Simulation summary

1. Sr3Sc2O5Te [P4/mmm]: GGA-PBEsol single-crystal elastic constant C33 110.0 GPa, single-crystal elastic constant C44 41.12 GPa, VRH Poisson's ratio 0.271, polycrystalline P-wave velocity 5.530 km/s, transverse elastic wave velocity in the polycrystal 3.100 km/s, Debye temperature from elastic constants 399.8 K